DFT results

| Formula | Symmetry | Case | Functional | Relative volume change [%] |
|---|---|---|---|---|
| AlY$_{2}$Sc$_{2}$N$_{5}$ | No. 160 | under 5 GPa pressure | DFT (PBEsol) | -2.401 |